Simulation summary

With rev-vdW-DF2, we obtain for the reaction Ru(acac)2(CO)2* → Ru(acac)(CO)2* + acac* on Ru(0001) precovered with 1.9 acac per nm² (1.59 nm² cell, acac: acetylacetonate) (remark: this method missed its lab check on clean surfaces' barriers; a lower path may have been missed; DFT didn't follow the whole path) an energy barrier for the surface reaction from the adsorbed initial state of 0.93 eV.